DFT results

gaseous CHF2O⁻, singlet, anion of: difluoromethoxy radical by ωB97X-D3(BJ) -> bond distance d(C–F) 1.483 Å, distance between C and H 1.110 Å, distance between C and O 1.231 Å
gaseous (COF)2, name: oxalyl fluoride by ωB97X-D3(BJ) -> bond distance d(C–F) 1.327 Å, bond distance d(C–O) 1.176 Å, C–C separation 1.539 Å